First-principles data

orthorhombic Cu2O3Sr (Cmmm, #65), T = 600 K
functional: r2SCAN
lattice thermal conductivity (κl) along [100]: 5.9 W/m-K
κph ∥ b: 4.2 W/m-K
c-axis phonon thermal conductivity kph: 2.0 W/m-K

LaScGe2O7 (C2)
functional: r2SCAN
remark: signs depend on the cell's orientation
piezo constant e34: -0.87 C/m²
piezo constant e36: 0.35 C/m²